Au5In (space group P2/m), neutral Au vacancy (site 2 of 3), 36-atom cell, Au-rich by PBEsol → formation energy 0.42 eV